Task: estimate the r2SCAN result for GeRh2SiZn4 [P-6m2].
Answer: enthalpy of formation -0.4 eV per atom

Task: estimate the PBEsol result for Fe2Ni5 [R-3m].
Answer: enthalpy of formation 0.0 eV per atom

Task: estimate the vdW-DF3-opt2 result for Al2Ga3N2P3 [I-4m2] (remark: doubtful: it includes the strain energy of another functional's geometry).
Answer: enthalpy of formation -0.5 eV per atom

Task: estimate the r2SCAN result for B4Mg2Rh5 [Fmmm].
Answer: enthalpy of formation -0.5 eV per atom

Q: What does rVV10 give for HfSe2TaTe2 [C2/m]?
A: The enthalpy of formation is -0.7 eV per atom.

Q: What does MS1 give for GeSc2Te4 [I-4]?
A: The enthalpy of formation is -0.7 eV per atom.

Task: estimate the vdW-DF-cx result for LuNbO4 [C2/m] (remark: doubtful: it includes the strain energy of another functional's geometry).
Answer: enthalpy of formation -3.2 eV per atom

Q: What does HSE06 give for Ag2GaInMg4S8 [Amm2]?
A: The enthalpy of formation is -1.1 eV per atom.

Q: What does r²SCAN+D3(BJ) give for Cu2OTi4 [Fd-3m]?
A: The enthalpy of formation is -1.0 eV per atom.

Q: What does r²SCAN+SOC give for Sr2P [Fd-3m] (remark: doubtful: it includes the strain energy of another functional's geometry)?
A: The enthalpy of formation is -1.0 eV per atom.

Q: What does SevenNet-0 (machine-learned potential) give for In4Ir2Y3 [P-6]?
A: The enthalpy of formation is -0.7 eV per atom.

Q: What does PET-OMat-S (machine-learned potential) give for Al6Co6Li6Nb4TaV [P1]?
A: The enthalpy of formation is -0.2 eV per atom.

Task: estimate the SevenNet-l3i5 (machine-learned potential) result for NiV2Se4 [C2/m].
Answer: enthalpy of formation -0.6 eV per atom

Task: estimate the TM result for Cd2Mg6S9Te3Zn4 [Pm] (remark: doubtful: it includes the strain energy of another functional's geometry).
Answer: enthalpy of formation -0.9 eV per atom

Q: What does SevenNet-l3i5 (machine-learned potential) give for CaNi2P4 [Fddd]?
A: The enthalpy of formation is -0.7 eV per atom.

Q: What does N12 give for CuO2Rb [C2/c] (remark: doubtful: it includes the strain energy of another functional's geometry)?
A: The enthalpy of formation is -0.9 eV per atom.